According to HSE06, monoclinic NaAgF2 in C2/m, #12 has a calculated energy gap of 3.67 eV.